Computed values

indium phosphide (InP), (001)-plane biaxial strain: -3% | RPBE | energy relative to the unstrained cell: 13.32 meV/atom | mean in-plane stress, positive in tension: -2.684 GPa
BiTeI, two-dimensional crystal, in-plane ε_xx = ε_yy = -0.75% | PBEsol+D3 | energy relative to the unstrained cell: 0.790 meV/atom | mean in-plane stress, positive in tension: -0.306 N/m
orthorhombic Fe-Co-Pt-Ni compound FeCo3PtNi3 [Pmm2], ε = +2.4% along [010], all other strain components zero | MACE-MPA-0 (machine-learned potential) | energy relative to the unstrained cell: 7.422 meV/atom | uniaxial stress, positive in tension: 8.124 GPa
monoclinic Ge11Si [Cm], (010)-plane biaxial strain: -1% | GFN1-xTB (tight binding) | energy relative to the unstrained cell: 1.855 meV/atom | mean in-plane stress, positive in tension: -1.223 GPa
orthorhombic Pd-Au-Ag compound PdAuAg2 [Pmm2], (001)-plane biaxial strain: -2% | PET-MAD-S 1.6 (machine-learned potential) | energy relative to the unstrained cell: 7.022 meV/atom | mean in-plane stress, positive in tension: -3.448 GPa
tetragonal PbTiO3, (001)-plane biaxial strain: +1% | PBEsol | energy relative to the unstrained cell: 1.339 meV/atom | mean in-plane stress, positive in tension: 1.711 GPa
CdSnS2 [R3m], -1.5% uniaxial strain along [1-100] | PET-OMAD-S+D3(BJ) (machine-learned potential) | energy relative to the unstrained cell: 0.597 meV/atom | uniaxial stress, positive in tension: -0.463 GPa
monoclinic H4SnN2F2 [C2/m], shear strain of +0.75% between the [001] and [010] directions | rev-vdW-DF2 | energy relative to the unstrained cell: 0.006 meV/atom | shear stress: 0.033 GPa
orthorhombic SnGeN2 [Ima2], (010)-plane biaxial strain: -1.5% | PET-OMat-S (machine-learned potential) | energy relative to the unstrained cell: 4.331 meV/atom | mean in-plane stress, positive in tension: -3.356 GPa
tetragonal Th-Fe-Al compound ThFe4Al8 [I4/mmm], uniaxial strain ∥ [110]: +1.5% | MACE-MPA-0 (machine-learned potential) | energy relative to the unstrained cell: 1.659 meV/atom | uniaxial stress, positive in tension: 2.358 GPa
Ti3Pt3Ge2Si [P3m1], +1% biaxial strain in the (0001) plane, other dimensions held | PET-OMat-S (machine-learned potential) | energy relative to the unstrained cell: 3.990 meV/atom | mean in-plane stress, positive in tension: 3.523 GPa
tetragonal magnesium cadmium zinc oxide (Mg6CdZnO8) [P4/mmm], uniaxial strain ∥ [001]: +1% | SevenNet-l3i5 (machine-learned potential) | energy relative to the unstrained cell: 0.584 meV/atom | uniaxial stress, positive in tension: 1.771 GPa
wurtzite ZnSe, (0001)-plane biaxial strain: -0.75% | PBEsol | energy relative to the unstrained cell: 1.196 meV/atom | mean in-plane stress, positive in tension: -1.023 GPa
Cd3STe2 [Cm], -1.2% biaxial strain in the (001) plane | PBE | energy relative to the unstrained cell: 2.144 meV/atom | mean in-plane stress, positive in tension: -0.814 GPa
monoclinic AgAsO3 [C2/c], shear strain of +3.6% between the [100] and [010] directions | PBE+D4 (remark: doubtful: it includes the strain energy of another functional's geometry) | energy relative to the unstrained cell: 0.298 meV/atom
gallium nitride (GaN), (11-20)-plane biaxial strain: -3% | PBE+D3(BJ) | energy relative to the unstrained cell: 24.94 meV/atom | mean in-plane stress, positive in tension: -11.32 GPa
orthorhombic BaSi6N8 [Imm2], shear strain of +3.6% between the [001] and [010] directions | MACE-MPA-0 (machine-learned potential) | energy relative to the unstrained cell: 3.672 meV/atom | shear stress: 2.659 GPa
C, two-dimensional crystal, uniaxial Δa/a_0 = -3%, with a the shortest lattice vector | PET-MAD-S 1.6 (machine-learned potential) | energy relative to the unstrained cell: 22.76 meV/atom | uniaxial stress, positive in tension: -9.570 N/m
Mo3WS8 [Imm2], +1% biaxial strain in the (010) plane | GFN1-xTB (tight binding) (remark: doubtful: it relaxed to a cell whose proportions differ from the given one's by over 8%) | energy relative to the unstrained cell: 2.179 meV/atom | mean in-plane stress, positive in tension: 1.948 GPa
orthorhombic niobium titanium silicide (NbTi3Si8) [Pmm2], uniaxial strain ∥ [100]: -2% | PET-OMat-S (machine-learned potential) | energy relative to the unstrained cell: 3.630 meV/atom | uniaxial stress, positive in tension: -3.989 GPa
Cs5ClBr4 [I4/m], +1.5% shear strain between [100] and [001] | PET-OMat-S (machine-learned potential) | energy relative to the unstrained cell: 0.117 meV/atom | shear stress: 0.051 GPa
monoclinic indium aluminum antimonide (In3AlSb4) [Cm], (010)-plane biaxial strain: +2% | PBEsol | energy relative to the unstrained cell: 6.707 meV/atom | mean in-plane stress, positive in tension: 1.641 GPa
Ti4Co7Ge6 [Im-3m], +1% uniaxial strain along [111] | PBEsol | energy relative to the unstrained cell: 1.182 meV/atom | uniaxial stress, positive in tension: 2.989 GPa
rhombohedral SnGeSeTe [R3m], (0001)-plane biaxial strain: -3% | MACE-MPA-0 (machine-learned potential) (remark: doubtful: it relaxed to a cell whose proportions differ from the given one's by over 8%) | energy relative to the unstrained cell: 8.051 meV/atom | mean in-plane stress, positive in tension: -1.506 GPa
monoclinic Ti-Ag-Cu-Al compound Ti2AgCu3Al2 [Pm], -4.5% biaxial strain in (010), no Poisson relaxation | PET-OMat-S (machine-learned potential) | energy relative to the unstrained cell: 57.92 meV/atom | mean in-plane stress, positive in tension: -15.95 GPa
rhombohedral B2NP [R3m], (0001)-plane biaxial strain: +0.75% | PBE | energy relative to the unstrained cell: 1.472 meV/atom | mean in-plane stress, positive in tension: 3.689 GPa
cubic BaZrO3, uniaxial strain ∥ [001]: +2.4% | PBEsol | energy relative to the unstrained cell: 6.752 meV/atom | uniaxial stress, positive in tension: 6.118 GPa
MnFeCoNi [Pmm2], -0.8% biaxial strain in the (001) plane | PBEsol (remark: doubtful) | energy relative to the unstrained cell: 2.346 meV/atom
orthorhombic Mn-Fe-Ni compound MnFe2Ni3 [Pmmm], -3.6% biaxial strain in (100), no Poisson relaxation | MEAM (force field) | energy relative to the unstrained cell: 43.08 meV/atom | mean in-plane stress, positive in tension: -18.19 GPa
orthorhombic Ta2AsP [Imm2], uniaxial strain ∥ [100]: +1.5% | PBE | energy relative to the unstrained cell: 2.608 meV/atom | uniaxial stress, positive in tension: 3.432 GPa
Ti4AlN3 [P63/mmc], +3% uniaxial strain along [0001] | PBEsol | energy relative to the unstrained cell: 10.09 meV/atom | uniaxial stress, positive in tension: 9.967 GPa
Ga2S2Te [I41md], -1.2% biaxial strain in the (001) plane | MACE-MPA-0+D3(BJ) (machine-learned potential) | energy relative to the unstrained cell: 1.634 meV/atom | mean in-plane stress, positive in tension: -0.866 GPa